At the r2SCAN level, Sc3CuAl (space group Cmcm) shows a states at the Fermi level per eV per atom of its element (Sc 3d) of 0.78, a states at the Fermi level per eV per atom of its element (Cu 3d) of 0.18 and a states at the Fermi level per eV per atom of its element (Al 3p) of 0.41. According to r2SCAN, Ca3Au4Zn4 (space group Immm) has a plasma frequency of 4.90 eV, a rms Fermi velocity of 6.90 ×10⁵ m/s, a resistivity times mean free path of 14.9 ×10⁻¹⁶ Ω m², a lowest plasma frequency of 4.51 eV, a highest plasma frequency of 5.44 eV and a resistivity times mean free path along best axis of 11.9 ×10⁻¹⁶ Ω m². According to r2SCAN+rVV10, PdPtTe3 (space group R-3) has an interband ε2 (3 eV) of 10 and an interband ε2 (5 eV) of 5.6. At the r2SCAN level, A15 V3Sb shows a calculated band gap with spin-orbit coupling of 0.00 eV. As measured, it has a band gap of 0 eV (A15, a metal, no gap).